Within r2SCAN+rVV10 with PBEsol's Born charges and ε∞, a superlattice of alternating (111) layers of perovskite SrTiO3 and SrSnO3 (3 and 1 cation planes in turn, stress-free, space group C2/m, pseudocubic axes a ≤ b ≤ c, single domain at 0 K and fixed strain) (remark: this method missed its lab check; omits the quantum motion that keeps real SrTiO3 non-polar) is found to have a minimum principal static relative permittivity of 57.9, an intermediate principal component of the diagonalized static dielectric tensor of 113 and a static dielectric constant εs (largest principal component) of 160.

Within LAK on r2SCAN geometries, an O atom (bonded to 3 Ga; 3.31 Å from the defect) at interstitial H (charge -1; as a hydroxyl; nearest metals Ga at 2.4 Å, Ga at 2.4 Å, Zn at 2.9 Å, Ga at 2.9 Å and Ga at 3.3 Å) in amorphous Ga-Zn oxide (Ga:Zn = 5:1) (remark: such values missed their lab check; a learned potential made the glass; metals trap two of the electrons, and in HSE06 such forms are almost never as stable as charge +1) is found to have a C_Q (e²qQ/h) of ¹⁷O of 6.21 MHz.

tetragonal (P42/nmc) HfO2 with La on 6.25% of the cation sites and Ta on 6.25% of the cation sites (clamped to the polar phase's (001) plane at -2% biaxial strain, in its own lowest orientation, one quasi-random Hf28La2Ta2O64 cell) was studied in DFT-r2SCAN (remark: not checked against measurements; the tetragonal cell is distorted, and is tetragonal only on average), where its calculated energy band gap (counting any defect levels) equals 4.45 eV.

Within optB88-vdW//rev-vdW-DF2, an adlayer of RhCp on Rh(211) (1.07 nm² cell) (remark: not checked against measurements; at best metastable in rev-vdW-DF2; a forced packing, past saturation) is found to have a mean formation energy per adsorbate at 4.7 per nm², against Rh(s), CH4(g) and H2(g) of 5.38 eV.

The reaction [C4H7O]* + Mo(PhEt)2 → [C4H7O]Mo(PhEt)* + PhEt (Mo(PhEt)2 = bis(ethylbenzene)molybdenum) at a full inhibitor layer of butanal (bound by butanal → C4H7O* + ½ H2; 5.6 per nm²), less one molecule per cell, on clean (100)-oriented TiN surface (1.78 nm² cell, gas at 10 Pa) was studied in transition-state theory on r2SCAN+rVV10 (remark: not checked against measurements; from a constrained structure, not a true saddle; the true top may be higher; with estimated vibrations), where its Arrhenius activation energy Ea with the adsorbed state as initial state, T = 250 °C equals 1.33 eV, its log10 of the prefactor of the reaction from the adsorbed state in s⁻¹ at 250 °C equals 12.8, its log10 of the forward rate constant from the adsorbed state (s⁻¹) at 250 °C equals 0.0 and its log10 γ (γ = reaction probability per collision) at 250 °C equals -14.9.

Within harmonic transition-state theory on RPBE//rev-vdW-DF2, the surface reaction Ta(NH)Cl4(a) → TaNCl4(a) + H(a) on the N termination of ε-TaN(10-11) (remark: a bond is so stretched that an adsorbate may be little more than its pieces; the barrier may be far too high, as the path may not begin at the reactant's lowest pose) is found to have a lg(k_fwd/s⁻¹) at 200 °C of -7.0, a lg(k_fwd/s⁻¹) at 300 °C of -3.6 and a lg(k_fwd/s⁻¹) at 400 °C of -1.2.

Gold diffusion via vacancies in TiAl3 (I4/mmm, no. 139) (on Al's site, paired with a vacancy of Al, rich limits set by the pure elements or spontaneous vacancies, ignoring other compounds) was studied in DFT-r2SCAN (remark: this method missed its lab check; diffusion in real samples may be far faster), where its activation energy of diffusion with equilibrium vacancies, Ti-rich equals 3.01 eV and its activation energy of diffusion with equilibrium vacancies, Al-rich equals 3.59 eV.

Within DFT-PBEsol, anatase-phase TiO2 with 2 Bi substituted for Ti and 1 O atom removed in a cell of 16 formula units (lowest arrangement found, stress-free, space group P-1, the ideal anatase cell's axes a ≤ b, single domain at 0 K and fixed strain) (remark: the same calculation in r2SCAN+rVV10 missed its lab check; the anatase cell is partly reconstructed) is found to have a mean static dielectric constant ε0 of 40.3, an a-axis static dielectric constant of 37.5, a static relative permittivity along the b axis of 47.9 and a static permittivity parallel to the c axis of 35.7.

The band of the antisymmetric P-H stretch of PH2 bonded to Si (one mode per cell) at the reacting site after the step PH3(g) → PH2* + H* (at two neighbouring top atoms (bare Si and bare Si)) on Si(111) slab with H atoms on the remaining surface sites (1.2 nm² cell) was studied in rev-vdW-DF2 (remark: not checked against measurements; the product may have lower forms), where its IR intensity per cell with the field normal to the surface equals 0.0 km/mol.

The reaction [C2H5O]* + Mo(PhEt)2 → [C2H5O]Mo(PhEt)* + PhEt (Mo(PhEt)2 = bis(ethylbenzene)molybdenum) at a full inhibitor layer of ethanol (bound by EtOH → C2H5O* + ½ H2; 5.9 per nm²) on bare Mo(110) (1.54 nm² cell, gas at 10 Pa) was studied in transition-state theory on rev-vdW-DF2//r2SCAN+rVV10 (remark: not checked against measurements; from a constrained structure, not a true saddle; with estimated vibrations), where its log10 of the forward rate constant from the adsorbed state (s⁻¹) at 250 °C equals -25.4.

single Y atom on S-deficient freestanding monolayer 1T-SnS2, one S atom removed from the top surface was studied in RPBE on r2SCAN+rVV10 geometries (remark: the same calculation in r2SCAN+rVV10 missed its lab check), where its E_sheet + E_free atom − E_sheet+atom at the most stable site equals 7.23 eV, its transition-state energy for penetration relative to the free atom equals -5.13 eV, its most favorable site energy, adatom on the perfect sheet as reference equals -2.00 eV and its ETS for penetration vs. adatom on the pristine sheet equals 0.10 eV.

[Zn(H2O)6]²⁺ + H2PO2⁻ = [Zn(H2PO2)(H2O)5]⁺ + H2O (aqueous) (ligand, in any protonation state: hypophosphite) was studied in r2SCAN-D4/SMD//B3LYP-D4 with 12 explicit outer waters (remark: the same calculation in ωB97M-V/SMD missed its lab check; the method's mean absolute error on like measurements is 1.9 log units), where its log10 of the stability constant at 25 °C equals 1.2.

The point defect Al_Hf in baddeleyite-type HfO2 (charge 0, spin 1/2, about C1 symmetry, nucleus: Al with 6 O at 1.85 to 2.10 Å, part of the defect, 2.1 Å from the atom with the most spin) was studied in PBEsol on HSE06 geometries (remark: a lower, rearranged state exists; the isotropic part lacks core polarization), where its isotropic ²⁷Al HFCC equals -15.6 MHz and its ²⁷Al dipolar hyperfine coupling b (A∥ = a_iso + 2b) equals 0.48 MHz.

W (Im-3m, no. 229) (in uniaxial strain normal to (110), lateral lattice held) was studied in DFT-r2SCAN (remark: not checked against measurements; approximate; only a few wavevectors were tested), where its soft-phonon-limited theoretical strength (true stress) equals 54.1 GPa and its critical engineering tensile strain εc for the first lattice instability equals 21.5 %.

The band of the wag of OH2 bonded to Al (the higher in wavenumber of 2 such; 2 modes per cell) on AlN(0001) with H2O on one quarter of the topmost Al atoms and OH on all the others (1.0 nm² cell) was studied in rev-vdW-DF2 (remark: the slab has an unscreened polarization field), where its intensity-weighted mean harmonic frequency equals 1057 cm⁻¹.

A surface N atom (bonded to 2 H and Si, and to Hf of the adsorbate; donating an H bond to N; level with the adsorbate-free surface's top heavy atom) beside the adsorbed product of the step N-H* + HfCl4 → N-HfCl3* + HCl on β-Si3N4(10-10) termination carrying 4.5 NH2 + 4.5 NH per nm² (coverage 0.76 per nm²) was studied in r2SCAN ΔSCF on r2SCAN+rVV10 geometries (remark: its lab check passed, but had no case like this; the product may have lower forms), where its N 1s BE (vs. E_vac of the adsorbate-free surface, one-point calibration to experiment) equals 403.09 eV, its N 1s binding energy shift relative to the substrate peak equals 1.74 eV, its N 1s CLS in the initial-state approximation, relative to the substrate peak equals 1.15 eV and its N 1s final-state shift vs. the substrate line equals 0.59 eV.

an additional antimony atom in the amorphous W2N matrix (relaxed from the largest voids, mean over sites) was studied in RPBE on r2SCAN geometries (remark: the same calculation in r2SCAN missed its lab check; a learned potential made the glass; other atoms move most in some hops; the glass settled further at some sites; single hops understate the barrier to diffusion), where its lowest single-hop migration barrier equals 2.39 eV and its saddle-point energy of the lowest-barrier hop relative to bulk Sb equals 3.20 eV.

An O atom (bonded to 4 In; 3.07 Å from the defect) at interstitial H (charge -1; as H on metal; nearest metals Zn at 1.5 Å, Ga at 2.1 Å, In at 2.6 Å, In at 3.2 Å and Ga at 3.5 Å) in amorphous In-Ga-Zn oxide (In:Ga:Zn = 2:1:1) was studied in LAK on r2SCAN geometries (remark: such values missed their lab check; a learned potential made the glass; usually not the lowest form at this charge), where its C_Q (e²qQ/h) of ¹⁷O equals 2.15 MHz.

single O adatom on a freestanding 1T-HfSe2 monolayer was studied in DFT-HSE06 (remark: the same atoms are lower as another defect; not checked against measurements), where its binding energy of the free neutral atom to the sheet (positive if bound) equals 3.35 eV.

the wet-etch step in which aqueous F⁻ breaks the Si-O bond of the SiO2 cluster model Si(OSiH3)2F-OSiH3 (3 further explicit waters, etchant at 1 mol/L, an alternative to the lowest path found, associative path) was studied in PBE0-D3(BJ)/SMD//B3LYP-D4 (remark: this method missed its lab check), where its ΔG‡ at 25 °C (maximum rise in G from the reactants or any prior minimum) equals 85.4 kJ mol⁻¹.

Within CCSD(T)//ωB97X-D3(BJ), the gas-phase dissociative ionization e⁻ + GaCl3(C2H4) → GaCl2(C2H4)⁺ + Cl + 2 e⁻ (remark: not checked against measurements) is found to have a thermochemical onset at 0 K of 11.26 eV.

Within rev-vdW-DF2, Ru(dmbd)(CO)3 adsorbed on Ru(0001) precovered with 7.5 O per nm² (1.59 nm² cell, dmbd: 2,3-dimethylbutadiene) (remark: an adsorbed state may be short-lived) is found to have a Bader net charge Q_ads of -0.61 e, an adsorbate-induced work function change of -0.62 eV and a maximum harmonic vibrational wavenumber of the adsorbate of 3139 cm⁻¹.

a (010)-cut slab of θ-Al2O3 (C2/m) with 9 cationic layers and vacuum on both sides (indexed on a 11.8 × 2.9 × 5.6 Å cell, bare) was studied in one-shot HSE06 on r2SCAN+rVV10 orbitals and geometries (remark: this method missed its lab check; the k-mesh can miss a band edge), where its IP (bulk VBM, average of both sides) equals 8.41 eV.

the gas-phase dissociative ionization e⁻ + IrCp(C4H6) → Ir(C4H6) + Cp⁺ + 2 e⁻ (ligand: butadiene) was studied in r2SCAN-D4//ωB97X-D3(BJ) (remark: not checked against measurements), where its thermochemical onset at 0 K equals 13.42 eV.

Within r2SCAN+rVV10, polar orthorhombic (Pca21) HfO2 with La on 6.25% of the cation sites and Ta on 6.25% of the cation sites (stress-free, one quasi-random Hf28La2Ta2O64 cell, lowest unconstrained path found for polarization reversal in 32 formula units) (remark: the saddle is unconfirmed) is found to have a V‡ per cation site of 33.70 Å^3 and a calculated energy band gap (at the transition state) of 4.13 eV.

The reaction OH* + aniline → NHPh* + H2O (surface group's replacement) on hydroxylated MgO(111), 13.1 bridging OH/nm² (0.91 nm² cell) was studied in HSE06-D3(BJ)//r2SCAN+rVV10 (remark: not checked against measurements; includes a rearrangement after desorption; the product isn't quite the equation's), where its energy cost of desorbing the gaseous product from the surface equals -1.14 eV.

An In atom (with a share of the trapped electrons; neighbours O at 2.08, 2.10 and 2.23 Å; nearest metal Zn at 2.66 Å; 1.57 Å from the defect) at an O vacancy holding one H (charge -1; as H on metal; the missing O was bonded to 1 In and 3 Zn; nearest metals In at 1.6 Å, In at 1.8 Å, Zn at 2.0 Å, Zn at 3.6 Å and In at 3.9 Å) in a-InGaZnO4 model prepared by cooling at 270 K/ps was studied in HSE06 ΔSCF on r2SCAN geometries (remark: not checked against measurements; a learned potential made the glass; metals trap two of the electrons, and in HSE06 such forms are almost never as stable as charge +1; includes a lasting rearrangement of the glass; without the cell's charged background, about 0.2 eV higher per unit of positive charge), where its indium 3d core-level binding energy minus its mean value in the film without defects equals 0.46 eV.

PF3/MoSi2(10-11) (hexagonal phase, Si termination) was studied in optB88-vdW//rev-vdW-DF2 (remark: the same calculation in rev-vdW-DF2 missed its lab check), where its Ead (negative = bound) equals -1.04 eV and its reaction energy to form it from the gases HF, PH3 and H2 equals -2.58 eV.

Within DFT-r2SCAN, the point defect Li_i in cubic CeO2 (remark: this charge state isn't settled) is found to have a d_min(Li–O), q = 0 of 2.30 Å.

Within HSE06 on r2SCAN+rVV10 geometries, a van der Waals stack of 5 WSe2 sheets in the order AbA, BaB, AcA, CbC, BcB (sites lettered from the bottom, anions in capitals) (remark: not checked against measurements) is found to have a valence band maximum at the Γ point with respect to the top-surface vacuum level of -5.277 eV, a proportion of the valence-band-edge state localised in layer 1 from the bottom of 2 %, a proportion of the valence-band-edge state localised in layer 2 from the bottom of 12 %, a proportion of the valence-band-edge state localised in layer 3 from the bottom of 34 %, a proportion of the valence-band-edge state localised in layer 4 from the bottom of 41 % and a proportion of the valence-band-edge state localised in layer 5 from the bottom of 12 %.

HfCl4 adsorbed on a full inhibitor layer of acetic acid (bound by AcOH + OH* → C2H3O2* + H2O; 3.4 per nm²), less one molecule per cell, on W native oxide, modeled as a-WO3 with 4.1 OH/nm² (1.46 nm² cell) was studied in optB88-vdW//r2SCAN+rVV10 (remark: not checked against measurements; a structure isn't fully relaxed; one patch of a glass that a learned potential made), where its non-dissociative adsorption energy (negative if bound) equals -1.42 eV.

Within LAK on r2SCAN geometries, an O atom (bonded to 1 In and 3 Zn; 3.22 Å from the defect) at an O vacancy (charge 0; the missing O was bonded to 3 In and 1 Zn; nearest metals In at 2.0 Å, In at 2.0 Å, In at 2.7 Å, Zn at 2.7 Å and Zn at 2.9 Å) in a-InZnO (In:Zn = 1:3) (remark: such values missed their lab check; a learned potential made the glass; it may ionize in a larger cell) is found to have a C_Q (e²qQ/h) of ¹⁷O of 4.19 MHz.